First-principles data

Ba4TiNb3O12 (Im-3m) by r2SCAN+U => partial DOS of Ba 5d states at EF per eV and Ba atom 0.042, partial DOS of Ti 3d states at EF per eV and Ti atom 0.82, partial DOS of Nb 4d states at EF per eV and Nb atom 1.11, partial DOS of O 2p states at EF per eV and O atom 0.051
K2Pu2TiS6 (C2/m, no. 12) by HSE06 => calculated energy band gap 1.04 eV
C8H17NO2 (P21, no. 4) by r2SCAN+rVV10 => electron density-of-states effective mass 5.9 m0, NC (300 K) 3.6e+20 cm^-3, energy separation between the two lowest conduction bands 0.01 eV, effective mass (holes) 12 m0, hole density-of-states effective mass 15 m0, NV (300 K) 1.5e+21 cm^-3
Zn2Co3O8 (P-1, no. 2) by r2SCAN+U => C45 -3.1 GPa, C46 6.3 GPa, C56 30.6 GPa
Hf7Bi (I4/mmm) by r2SCAN => volume per atom 22.6 Å^3/atom
CuSbTe3 (P21/m, no. 11) by r2SCAN+rVV10 => tellurium 5s band centre (filled states only, Fermi level at zero) -11.46 eV, number of electrons in occupied 5p states per Te atom 4.3, tellurium 5p band centre (filled states only, Fermi level at zero) -3.08 eV
C12H10O2PbS2 (P21/c, no. 14) by r2SCAN+rVV10 shifted to the HSE06 gap => refractive index n (λ → ∞) 2.15, electronic contribution to the dielectric constant 4.63, refractive index at a wavelength of 589 nm 2.32, Δn(λ → ∞) 0.302, double refraction for 589 nm light 0.354, energy at which direct absorption first reaches 1 per micrometre 2.36 eV
BiRuO4 (Cmcm) by r2SCAN => number of electrons in occupied 2p states per O atom 4.9, band center ε_2p − E_VBM of occupied O states -3.74 eV